Simulation summary

We ran r2SCAN on YScSb2 in P4/mmm and found that its r2SCAN square-wire resistivity ρ (w = 8 nm, T = 300 K) is 70.5 μΩ·cm.
When AgBiTe$_2$ in No. 166 is calculated with r2SCAN, the m*$_{DOS}$,e is 0.777 m_e, the lightest principal electron mass is 0.15 m_e, the effective electron mass m$_n$* in the direction of largest mass is 0.18 m_e, the CB to CB+1 separation ΔE at the CBM k-point is 3.10 eV, the DOS effective mass m$_d$* for holes is 1.472 m_e and the minimum eigenvalue of the hole effective-mass tensor is 0.216 m_e.
We ran PBEsol on YPdIn$_2$ in No. 63 (wavelength: 633, thickness: 10) and found that its volume-normalized absorption cross-section of a small spherical particle in water, averaged over λ = 700–1350 nm is 5.3 μm² per μm³ and its ⟨ε$_2$^inter⟩ (λ = 800–2500 nm) is 33.3.
When CaNiCu2Zn2 in Amm2 is calculated with r2SCAN, the r2SCAN square-wire resistivity ρ (w = 8 nm, T = 300 K) is 13.4 μΩ·cm.
We ran linear response in PBEsol on Mg$_2$Ir$_3$Ge in No. 65 and found that its λ$_{ep}$ is 0.09.
We ran r2SCAN on HfNbReRu in No. 216 and found that its density is 14.03 g/cc, its formation energy with respect to competing phases is 100 meV atom⁻¹, its cohesive energy of the solid is 7.17 eV/atom and its Fermi-level density of states is 0.22 per eV per atom.
We ran PBEsol on Li$_2$B$_4$O$_7$ in No. 110 and found that its static dielectric constant κ is 6.2. As measured, Li2B4O7 (I41cd) has a static permittivity of 9.5 (single crystal, (110) cut, <001> propagation SAW substrate).
We ran r2SCAN+rVV10 on chalcopyrite CdSiAs2 in I-42d and found that its density is 5.09 g/cc, its formation energy with respect to competing phases is -48 meV atom⁻¹ and its cohesive energy of the solid is 3.26 eV/atom. Measurements on CdSiAs2 (I-42d) find a density of 5.117 g/cm³ (chalcopyrite, X-ray).